DFT results

[r2SCAN+U] trigonal RbMgPuCl6 (space group P-31c, trigonal): net magnetic moment μ = 0.56 μB/atom
[r2SCAN] tetragonal VPd12Al3 (space group P4/mmm, tetragonal): net magnetic moment μ = 0.00 μB/atom
[r2SCAN+U] triclinic Eu2CuGe4O12 (space group P-1, triclinic): net magnetic moment μ = 0.68 μB/atom
[r2SCAN+rVV10] MnTe2 (space group R-3m): net magnetic moment μ = 1.04 μB/atom
[r2SCAN] TaNi15Cu4 (space group P4/mmm): net magnetic moment μ = 0.32 μB/atom
[r2SCAN] monoclinic Ba8Zn2Ga (space group C2/m, monoclinic): net magnetic moment μ = 0.02 μB/atom
[r2SCAN] tetragonal Sc4NiRu (space group P4/mmm, tetragonal): net magnetic moment μ = 0.00 μB/atom
[r2SCAN+rVV10] Tl3Th2PuTe6 (space group C2/m): net magnetic moment μ = 0.58 μB/atom
[r2SCAN+U+rVV10] CuN4H12I4 (space group C2/m): net magnetic moment μ = 0.05 μB/atom
[r2SCAN] orthorhombic La2FePdGe4 (space group Amm2, orthorhombic): net magnetic moment μ = 0.00 μB/atom
[r2SCAN] tetragonal MnCu15Au4 (space group P4/mmm, tetragonal): net magnetic moment μ = 0.00 μB/atom
[r2SCAN] Cu6MnTaS8 (space group P-4m2): net magnetic moment μ = 0.00 μB/atom
[r2SCAN] triclinic MnPd6Au2 (space group P-1, triclinic): net magnetic moment μ = 0.00 μB/atom
[r2SCAN] K3Ca2PtO6 (space group C2/m): net magnetic moment μ = 0.08 μB/atom
[r2SCAN] cubic K2ZrIrO6 (space group Fm-3m, cubic): net magnetic moment μ = 0.00 μB/atom
[r2SCAN+rVV10] monoclinic cupric fluoborate (space group C2/m, monoclinic): net magnetic moment μ = 0.09 μB/atom
[r2SCAN+U] rhombohedral Tl2NiHfO6 (space group R3, rhombohedral): net magnetic moment μ = 0.00 μB/atom
[r2SCAN+U+rVV10] monoclinic Fe2PuI8 (space group C2/m, monoclinic): net magnetic moment μ = 0.00 μB/atom
[r2SCAN+U] monoclinic Sr2NiNbO6 (space group C2/m, monoclinic): net magnetic moment μ = 0.10 μB/atom
[r2SCAN] Rb3SrNp2O9 (space group P-3m1): net magnetic moment μ = 0.00 μB/atom
[r2SCAN] monoclinic SrCeAlS4 (space group P2_1/m, monoclinic): net magnetic moment μ = 0.00 μB/atom
[r2SCAN+U] CsInPu2Cl8 (space group P2/m): net magnetic moment μ = 0.00 μB/atom
[r2SCAN] CeScO2Se (space group P4mm): net magnetic moment μ = 0.00 μB/atom
[r2SCAN] LiGdS2 (space group R-3m): net magnetic moment μ = 0.00 μB/atom